Task: estimate the PET-OMat-S (machine-learned potential) result for HfZrRuN3 [P3m1] (remark: without LO-TO splitting).
Answer: maximum zone-center phonon frequency (no LO-TO splitting) 544 cm⁻¹